Relaxed structures from a DFT study of a free-standing 3.1 nm thick (111) film of TiSi2 (Fddd); with a the shortest axis and c the longest, 50 atomic layers, both faces Si-terminated and cut 0.28 Å above the next Si layer

They can include metastable forms, forms that only their symmetry keeps from distorting, and reference structures, such as a clean host or a free molecule. Many lattices were held, and may come from another functional.

A film (34 Si and 16 Ti atoms), relaxed in PBEsol:
50
Lattice="4.7607 0 0 1.2005 4.7371 0 0 0 45" pbc="T T F"
Si 3.338 3.13 7.551
Si 3.684 0.762 7.882
Si 1.29 2.869 8.829
Ti 1.313 0.343 9.046
Ti 3.744 2.271 10.048
Si 4.924 4.504 10.303
Si 1.371 1.668 11.239
Si 2.498 3.905 11.519
Si 3.682 1.077 12.473
Ti 4.887 3.285 12.77
Ti 1.315 0.472 13.698
Si 2.523 2.687 14.018
Si 4.905 4.591 14.949
Si 4.849 2.087 15.229
Si 2.469 4.002 16.163
Ti 2.48 1.478 16.473
Ti 4.861 3.395 17.405
Si 4.869 0.871 17.724
Si 2.489 2.784 18.652
Si 2.437 0.274 18.936
Si 4.818 2.19 19.868
Ti 1.267 4.404 20.18
Ti 2.448 1.581 21.112
Si 3.658 3.795 21.428
Si 4.838 0.971 22.359
Si 1.226 3.201 22.641
Si 2.407 0.377 23.572
Ti 3.617 2.591 23.888
Ti 1.237 4.505 24.82
Si 1.246 1.982 25.132
Si 3.627 3.899 26.064
Si 3.575 1.388 26.348
Si 1.195 3.301 27.276
Ti 1.203 0.777 27.595
Ti 3.585 2.694 28.527
Si 3.595 0.17 28.837
Si 1.215 2.085 29.771
Si 2.36 4.318 30.051
Si 3.541 1.485 30.982
Ti 4.749 3.7 31.302
Ti 1.177 0.887 32.23
Si 2.383 3.095 32.527
Si 3.567 0.267 33.481
Si 4.693 2.504 33.761
Si 2.341 4.406 34.697
Ti 2.32 1.901 34.952
Ti 4.752 3.829 35.954
Si 4.774 1.303 36.171
Si 2.381 3.41 37.118
Si 2.726 1.042 37.449

A film (34 Si and 16 Ti atoms), relaxed in r2SCAN:
50
Lattice="4.7607 0 0 1.2005 4.7371 0 0 0 45" pbc="T T F"
Si 3.212 3.045 7.478
Si 3.7 0.758 7.821
Si 1.275 2.87 8.847
Ti 1.319 0.338 8.984
Ti 3.732 2.276 10.009
Si 4.913 4.51 10.246
Si 1.373 1.658 11.207
Si 2.48 3.904 11.479
Si 3.662 1.078 12.435
Ti 4.882 3.283 12.737
Ti 1.308 0.47 13.667
Si 2.53 2.681 13.997
Si 4.91 4.584 14.928
Si 4.838 2.086 15.203
Si 2.458 4.002 16.137
Ti 2.48 1.476 16.456
Ti 4.859 3.393 17.387
Si 4.88 0.866 17.715
Si 2.498 2.779 18.643
Si 2.43 0.274 18.921
Si 4.808 2.191 19.852
Ti 1.269 4.402 20.175
Ti 2.446 1.58 21.106
Si 3.669 3.791 21.432
Si 4.845 0.969 22.362
Si 1.219 3.203 22.638
Si 2.395 0.381 23.568
Ti 3.618 2.592 23.894
Ti 1.235 4.507 24.825
Si 1.256 1.981 25.148
Si 3.634 3.898 26.079
Si 3.567 1.393 26.357
Si 1.185 3.306 27.285
Ti 1.205 0.78 27.613
Ti 3.584 2.696 28.544
Si 3.607 0.17 28.863
Si 1.226 2.086 29.797
Si 2.355 4.325 30.072
Si 3.534 1.491 31.003
Ti 4.757 3.702 31.333
Ti 1.182 0.889 32.263
Si 2.402 3.094 32.565
Si 3.584 0.268 33.521
Si 4.691 2.514 33.793
Si 2.352 4.399 34.754
Ti 2.332 1.896 34.991
Ti 4.746 3.834 36.016
Si 4.789 1.302 36.153
Si 2.364 3.414 37.179
Si 2.852 1.127 37.522
